First-principles data

With r2SCAN+rVV10, we obtain for wurtzite AlN co-doped with Li (8.33% of cation sites) and P (8.33% of cation sites) (stress-free, Al<sub>40</sub>Li<sub>4</sub>P<sub>4</sub>N<sub>48</sub> SQS supercell, one configuration, monodomain) (remark: this method missed its lab check) a piezoelectric constant d33 of 5.9 pm/V, a piezoelectric constant d31 of -2.4 pm/V, a piezoelectric constant d15 of -2.5 pm/V and a piezoelectric constant d33,f of a clamped film (along c) of 4.32 pm/V.
Calculations on orthorhombic Pca2_1 Hf<sub>0.5</sub>Zr<sub>0.5</sub>O<sub>2</sub> doped with Si on 3.12% of the cation sites, with uncompensated vacancies on 1.56% of the O sites (σ = 0, Zr<sub>16</sub>Hf<sub>15</sub>SiO<sub>63</sub> SQS (one configuration), monodomain, direction 1 = longest axis, direction 3 = +P defined from the fluorite structure) with r²SCAN (remark: not checked against measurements) yield a piezoelectric constant d33 of -1.1 pm/V, a piezoelectric constant d31 of -4.0 pm/V, a piezoelectric constant d32 of -2.7 pm/V, a piezoelectric constant d15 of -3.4 pm/V, a piezoelectric constant d24 of 7.9 pm/V and a piezoelectric constant d33,f of a clamped film (along c) of -3.04 pm/V.
With r²SCAN, we obtain for polar orthorhombic (Pca21) Hf0.5Zr0.5O2 with Al on 12.5% of the cation sites and Ta on 12.5% of the cation sites (stress-free, one quasi-random Hf12Zr12Al4Ta4O64 cell, single domain, axis 1 the long one and 3 along the polarization as counted from fluorite) (remark: not checked against measurements; the polar phase is strongly distorted; uncertain, as one strain is very soft; functionals disagree widely) a piezoelectric constant d33 of -22.8 pm/V.
Calculations on wurtzite AlN co-doped with Mg (12.5% of cation sites) and W (4.17% of cation sites) (stress-free, Al<sub>40</sub>Mg<sub>6</sub>W<sub>2</sub>N<sub>48</sub> SQS supercell, one configuration, monodomain) with HSE (remark: the same calculation in r2SCAN+rVV10 missed its lab check) yield a piezoelectric constant d33 of 8.7 pm/V, a piezoelectric constant d31 of -3.2 pm/V, a piezoelectric constant d15 of -2.5 pm/V and a piezoelectric constant d33,f of a clamped film (along c) of 6.29 pm/V.
Calculations on wurtzite GaN co-doped with Be (8.33% of cation sites) and Zr (8.33% of cation sites) (stress-free, Ga<sub>40</sub>Be<sub>4</sub>Zr<sub>4</sub>N<sub>48</sub> SQS supercell, one configuration, monodomain) with r2SCAN+rVV10 (remark: this method missed its lab check) yield a piezoelectric constant d33 of 4.3 pm/V, a piezoelectric constant d31 of -2.0 pm/V, a piezoelectric constant d15 of -3.3 pm/V and a piezoelectric constant d33,f of a clamped film (along c) of 3.05 pm/V.
With r²SCAN, we obtain for the polar Pca2₁ phase of ZrO<sub>2</sub> with 6.25 cat.% Lu and 6.25 cat.% Nb (σ = 0, Zr<sub>28</sub>Lu<sub>2</sub>Nb<sub>2</sub>O<sub>64</sub> SQS (one configuration), monodomain, direction 1 = longest axis, direction 3 = +P defined from the fluorite structure) (remark: not checked against measurements) a piezoelectric constant d33 of -1.9 pm/V, a piezoelectric constant d31 of -4.8 pm/V, a piezoelectric constant d32 of -2.9 pm/V, a piezoelectric constant d15 of -4.1 pm/V, a piezoelectric constant d24 of 9.4 pm/V and a piezoelectric constant d33,f of a clamped film (along c) of -4.08 pm/V.
With LDA, we obtain for the polar orthorhombic Pca21 phase of HfO<sub>2</sub> in which aluminum replaces 12.5% of the cations, filling consecutive cation planes normal to c one at a time, and 3.12% of the oxygen atoms are removed for charge balance (unstressed Hf<sub>28</sub>Al<sub>4</sub>O<sub>62</sub> supercell, single-domain, long axis labelled 1, positive 3 along the polarization relative to the fluorite parent phase) (remark: not checked against measurements; uncertain, as one strain is very soft) a piezoelectric constant d33 of -1.6 pm/V, a piezoelectric constant d31 of -3.2 pm/V, a piezoelectric constant d32 of -1.4 pm/V, a piezoelectric constant d15 of -3.7 pm/V and a piezoelectric constant d24 of 13.9 pm/V.
Calculations on wurtzite AlN co-doped with Zn (25% of cation sites) and Ge (25% of cation sites) (stress-free, Al<sub>24</sub>Zn<sub>12</sub>Ge<sub>12</sub>N<sub>48</sub> SQS supercell, one configuration, monodomain) with GGA-PBEsol (remark: the same calculation in r2SCAN+rVV10 missed its lab check) yield a piezoelectric constant d33 of 3.8 pm/V, a piezoelectric constant d31 of -1.8 pm/V, a piezoelectric constant d15 of -3.7 pm/V and a piezoelectric constant d33,f of a clamped film (along c) of 2.74 pm/V.
With r2SCAN+rVV10, we obtain for In-doped wurtzite Ga<sub>0.75</sub>Sc<sub>0.25</sub>N with In on 12.5% of cation sites (stress-free, Ga<sub>30</sub>Sc<sub>12</sub>In<sub>6</sub>N<sub>48</sub> SQS supercell, one configuration, monodomain) (remark: this method missed its lab check) a piezoelectric constant d33 of 9.9 pm/V, a piezoelectric constant d31 of -4.1 pm/V, a piezoelectric constant d15 of -3.9 pm/V and a piezoelectric constant d33,f of a clamped film (along c) of 6.08 pm/V.
With HSE, we obtain for wurtzite AlN with Mg on 2.08% of the cation sites and O on 2.08% of the anion sites (stress-free, one quasi-random Al47MgN47O cell, single domain) (remark: the same calculation in r2SCAN+rVV10 missed its lab check) a piezoelectric constant d33 of 5.5 pm/V, a piezoelectric constant d31 of -2.2 pm/V, a piezoelectric constant d15 of -2.7 pm/V and a piezoelectric constant d33,f of a clamped film (along c) of 4.18 pm/V.
Calculations on polar orthorhombic (Pca21) ZrO2 with Sc on 6.25% of the cation sites and Nb on 6.25% of the cation sites (stress-free, one quasi-random Zr28Sc2Nb2O64 cell, single domain, axis 1 the long one and 3 along the polarization as counted from fluorite) with LDA (remark: not checked against measurements) yield a piezoelectric constant d33 of -3.3 pm/V, a piezoelectric constant d31 of -1.2 pm/V, a piezoelectric constant d32 of -2.8 pm/V, a piezoelectric constant d15 of -2.4 pm/V, a piezoelectric constant d24 of 9.3 pm/V and a piezoelectric constant d33,f of a clamped film (along c) of -4.73 pm/V.
Calculations on polar o-phase (Pca21) Hf<sub>0.75</sub>Zr<sub>0.25</sub>O<sub>2</sub> containing uncompensated O vacancies at a site concentration of 6.25% (σ = 0, Hf<sub>24</sub>Zr<sub>8</sub>O<sub>60</sub> SQS (one configuration), monodomain, direction 1 = longest axis, direction 3 = +P defined from the fluorite structure) with HSE (remark: not checked against measurements) yield a piezoelectric constant d33 of -3.1 pm/V, a piezoelectric constant d31 of -2.4 pm/V, a piezoelectric constant d32 of -1.6 pm/V, a piezoelectric constant d15 of -2.0 pm/V, a piezoelectric constant d24 of 5.8 pm/V and a piezoelectric constant d33,f of a clamped film (along c) of -4.35 pm/V.